{"compound": "hydroxylated monoclinic HfO2(-111), with 2.3 terminal OH and 2.3 bridging OH per nm²", "system": "surface Hf atom (bonded to 6 O, and to N of the adsorbate; 1.8 Å below the adsorbate-free surface's top heavy atom; one of 2 alike) beside the adsorbed product of the step O-Hf(C5H5)(NMe2)2* + O3 → O-Hf(NMe2)2(C5H5O3)* (earlier: HfCp(NMe2)3 binds at O-H and loses NMe2 as HNMe2), coverage 0.76 per nm²", "method": "HSE06 ΔSCF on r²SCAN+rVV10 geometries", "remark": "its lab check passed, but had no case like this; the product may have lower forms; less sure for a transition metal in a compound", "ΔEB(Hf 4f7/2) relative to the substrate line [eV]": 0.00}